DFT results

Hf3TiPo2 (Pmma) was studied in r2SCAN+D4, where its E_f equals -0.36 eV/atom. ZnSc2Se4 (Pnma) was studied in r2SCAN+rVV10, where its E_f equals -1.61 eV/atom. Na3Y7Ge2S8(010) (P1) was studied in DFT-r2SCAN, where its surface energy γ equals 0.69 J/m2. Within DFT-r2SCAN, BaZn(CN2)2(102) (I-42d) is found to have an E_vac − E_VBM of 5.09 eV. Within DFT-HSE06, TlLa15BiIn15O48 (P1) is found to have an E_f of -2.47 eV/atom. Within the study of a defect (r2SCAN, along one configuration coordinate), P on S's site in NaAgBeSiS4 (I-4) is found to have a RT width of the acceptor PL band of 0.38 eV and a defect electron-phonon coupling strength (Huang-Rhys S) of 8.7. YBi2ScO8 (P2/c) was studied in DFT-HSE06, where its computed min. direct gap equals 2.36 eV and its computed band gap with SOC equals 2.40 eV. PbMn8Si15O40 (P-1) was studied in r2SCAN+U, where its V/N equals 10.0 A^3/atom. Nb7C6Sb2 (P-3m1) was studied in DFT-r2SCAN, where its D_calc equals 7.52 g/cm3, its energy relative to the most stable decomposition products equals 51 meV per atom, its cohesion energy equals 6.94 eV/atom and its density of states at the Fermi level equals 0.49 per eV per atom. Within DFT-HSE06, V2SiO4 (Imma) is found to have a computed bandgap of 2.89 eV. Within r2SCAN+rVV10, PtAg2(31-2) (C2/m) is found to have a surface energy γ of 1.52 J/m2. CsSbO3 (R-3) was studied in DFT-r2SCAN, where its D_calc equals 5.03 g/cm3, its energy relative to the most stable decomposition products equals -9 meV per atom and its cohesion energy equals 4.06 eV/atom.